Simulation summary

[HSE06] LiCu (Pm3̄m), at the lattice parameters of PdLi: calculated bandgap = 0.00 eV